Computed values

Within ωB97X, Sb substituting for S (Sb_S) (site 1 of 5) in trigonal ordered MoS1.25Se0.75 (P3m1) (6.67% Sb doping) (remark: doubtful: the moment doesn't fit the electron count, so bands are partly filled on this k-mesh) is found to have a theoretical largest energy gap near the Fermi level of 0.434 eV, a theoretical ε(lowest unoccupied) − ε(highest occupied) of 0.000 eV, a total spin moment ms of the cell of 0.778 μB and a maximum local spin moment of 0.148 μB.

Within PBEsol, a (100) film of RhAs (about 11 Å thick, with Sb for the outermost As) is found to have a work function φ of 4.54 eV.

Within MS-B86bl, Bi substituting for Sn (Bi_Sn) in trigonal SnGeSe3 (P-31m) (substituted fraction x = 1/6) (remark: doubtful: it includes the strain energy of another functional's geometry) is found to have a substitution energy of -0.32 eV.

Within HSE06, monoclinic NaO4I (C2/c) is found to have a theoretical Eg^dir of 3.890 eV.

Within PBEsol, the (0001) surface of hexagonal Ag-Sn compound Ag3Sn (P63/mmc) (slab thickness = 7.1 Å) (remark: doubtful: the k-mesh, or the interpolation on it, may be too coarse) is found to have a near-Fermi-level density of states (DOS, window half-width ≈ 0.2 eV) of 0.328 states/eV per atom.

Within r2SCAN, As substituting for Al (As_Al) in L21 Co2FeAl (substituted fraction x = 1/8) is found to have a near-Fermi-level density of states (DOS, window half-width ≈ 0.4 eV) of 0.241 states/eV per atom, an electron spin polarization in an energy window around EF of 46.32 %, a total spin moment ms of the cell of 42 μB and a maximum local spin moment of 2.955 μB.

Within optB88-vdW, Nb substituting for Zr (Nb_Zr) (site 1 of 3) in trigonal Zr3SSe5 (P3m1) (substituted fraction x = 1/12) (remark: doubtful: it includes the strain energy of another functional's geometry) is found to have a substitution energy of 2.26 eV.

W substituting for Y (W_Y) in hexagonal yttria (P-3m1) (substituted fraction x = 1/18) was studied in r2SCAN, where its a-axis lattice constant equals 3.641 Å, its cell parameter along the c axis equals 5.847 Å, its average nearest-neighbor distance at the 7-coordinate dopant site equals 2.361 Å and its relative change in volume per atom equals -0.802 %.

N substituting for S (site 2 of 3) in NbW2S3Te3 (Cm) (1 in 9) was studied in BEEF-vdW (remark: doubtful: it includes the strain energy of another functional's geometry), where its substitution energy equals 1.49 eV.

The (10-10) surface of rhombohedral Cs4BeP2 (cesium beryllium phosphide) (R-3m) (slab thickness = 8.6 Å) was studied in HISS+SOC, where its theoretical band gap Eg equals 0.66 eV.

A neutral Mg-site vacancy (V_Mg) (20-fold site) in rhombohedral Mg-Ag-Al compound Mg3Ag2Al7 (R-3m) (supercell of 48 atoms) was studied in TM, where its near-Fermi-level density of states (DOS, window half-width ≈ 0.4 eV) equals 0.355 states/eV per atom.

A neutral Co-site vacancy (V_Co) (11-fold site) in trigonal Co-Pt-Cu-Al compound Co2PtCu4Al3 (P3m1) (30-atom cell, chemical potentials of the pure elements) was studied in r2SCAN, where its formation energy equals -0.15 eV.

I substituting for Te (I_Te) (site 3 of 4) in triclinic Cd5ZnS2Te4 (P1) (substituted fraction x = 1/8) was studied in LDA (remark: doubtful: it includes the strain energy of another functional's geometry), where its substitution energy equals 0.39 eV.

orthorhombic Sr-Mg-Cu compound SrMgCu10 (Pmmm) was studied in MS-PBEl, where its near-Fermi-level density of states (DOS, window half-width ≈ 0.4 eV) equals 0.328 states/eV per atom.

Within vdW-DF2, the (001) surface of orthorhombic Ta-Nb compound TaNb11 (Immm) (slab thickness = 14.8 Å) is found to have a near-Fermi-level density of states (DOS, window half-width ≈ 0.2 eV) of 1.195 states/eV per atom.

A neutral Te vacancy (site 2 of 3) in HgZn5Te6 (P-4m2) (24-atom cell) was studied in GW (G0W0@r2SCAN), where its theoretical largest energy gap near the Fermi level equals 1.752 eV and its theoretical ε(lowest unoccupied) − ε(highest occupied) equals 1.752 eV.

Pd substituting for Au in Au2Cu (I4/mmm) (1 in 18) was studied in LDA (remark: doubtful: the cells may differ in a second way, such as a distortion that only some of them made, so their differences needn't come from the stated change), where its near-Fermi-level density of states (DOS, window half-width ≈ 0.4 eV) equals 0.268 states/eV per atom.

Within PET-MAD-S 1.6 (machine-learned potential), orthorhombic Fr2Sb3 (francium antimonide) (Fmmm) is found to have an E_f of -0.45 eV/atom.

monoclinic La8Pd2Se2SO3 (C2/m) was studied in PBEsol, where its near-Fermi-level density of states (DOS, window half-width ≈ 0.4 eV) equals 0.579 states/eV per atom and its ΔH_mix relative to La4PdSeS2 (P2/m) and La4PdSeO2 (P2/m) equals 32.01 meV/atom.

tetragonal Ba-Ag-Ga compound BaAgGa3 (I4mm) was studied in PBEsol, where its E_f equals -0.40 eV/atom.

The (111) surface of L12 MnPd3 (Pm-3m) (11.1 Å film) was studied in HSE06, where its electron spin polarization in an energy window around EF equals -22.43 % and its maximum local spin moment equals 4.526 μB.

Within PBEsol, the (001) surface of orthorhombic ordered Sn0.25Ge0.75 (Cmcm) (H-terminated 6.3 Å slab) is found to have a theoretical band gap Eg of 1.01 eV.

monoclinic VTe2 (C2/m) was studied in rVV10, where its a-axis lattice constant equals 14.59 Å, its length of lattice vector b equals 3.640 Å, its cell parameter along the c axis equals 9.298 Å, its mass per unit volume equals 6.590 g/cm³, its mean nearest-neighbour (NN) spacing equals 2.667 Å and its conventional-cell β equals 110.4 deg.

Within optB88-vdW, rhombohedral Sr3VPO8 (R3m) (remark: doubtful) is found to have an electron effective mass m* of 5.36 m_0.

Within PBEsol, the (110) surface of TiTaNbIr (F-43m) (13.4 Å film) is found to have a surface energy γ of 2.65 J m⁻².

tetragonal Rh-Cu-Al compound Rh2CuAl3 (P4/mmm) was studied in PET-OMat-S (machine-learned potential), where its bulk modulus K equals 158 GPa.

triclinic PbBiAsO5 (P-1) was studied in MACE-MPA-0 (machine-learned potential), where its volume equals 17.3 Å^3/atom.

Within HSE06+BSE, the (010) surface of monoclinic HgGeSe (P21/m) (slab thickness = 5.9 Å) is found to have a lowest direct exciton binding energy of 0.493 eV and an energy of the first bright exciton of 1.189 eV.

Within r2SCAN, a neutral Zn vacancy in TaPd9Zn2 (P4/mmm) (48-atom cell) is found to have an average outward displacement of the defect's nearest neighbors of -0.001 Å and a greatest distance moved by any host atom of 0.033 Å.

A neutral As-on-P antisite in InAlPAs (P-4m2) (32-atom cell, from the pure elements) was studied in HSE06 (remark: doubtful: it includes the strain energy of another functional's geometry), where its formation energy equals 0.08 eV.

P substituting for O (P_O) (5-fold site) in monoclinic Ba2LaNbO6 (barium lanthanum niobium oxide) (C2/m) (substituted fraction x = 1/24) was studied in r2SCAN, where its total spin moment ms of the cell equals 1 μB and its maximum local spin moment equals 0.497 μB.

A neutral Na vacancy in NaCrSi2O6 (C2/c) (40-atom cell) was studied in r2SCAN+rVV10, where its total spin moment ms of the cell equals 11 μB and its maximum local spin moment equals 2.486 μB.